First-principles data

Calculations on TaSrNO2 in Ima2 (ε_biax = -1.5% in the (001) plane) with DFT (r2SCAN) yield a computed band gap of 1.26 eV. Experiment gives unstrained TaSrNO2 (I4/mcm) a band gap of 2.1 eV. Calculations on TaWMo2S8 in Cm (-2.4% biaxial strain in the (100) plane) with GFN1-xTB (tight binding) yield a density of states within about 0.4 eV of the Fermi level of 0.363 states/eV per atom, an energy relative to the unstrained cell of 13.25 meV/atom and a mean in-plane stress, positive in tension of -5.452 GPa. Calculations on Y4Hf3Ge3O18 in Cm with DFT (r2SCAN) yield a density of 6.653 g/cm³, a mean distance to the nearest neighbour of 1.951 Å, a lattice constant a of 16.59 Å, a lattice constant b of 5.415 Å, a lattice constant c of 9.438 Å and a β of the conventional cell of 124.7 °. With MS-PBEl, we obtain for CoLu in R-3m a formation energy of 0.21 eV per atom. Calculations on GaFeMn2 in P4/mmm with WC yield an orbital moment of the most magnetic element of 0.049 μB. Calculations on ZrNi7 in P-6m2 with PET-OMat-S (machine-learned potential) (remark: without LO-TO splitting) yield a highest zone-center phonon frequency of 270 cm⁻¹. Calculations on CsB3S5 in P1 (uniaxial strain ∥ [100]: +3%) with hybrid DFT (HSE06) yield a longest distance from Cs to its first shell of neighbours of 4.400 Å and a mean transverse strain of -0.950 %. Calculations on MgGeTeO6 in P312 with GW (G0W0 from HSE06) yield a computed smallest direct gap of 6.375 eV.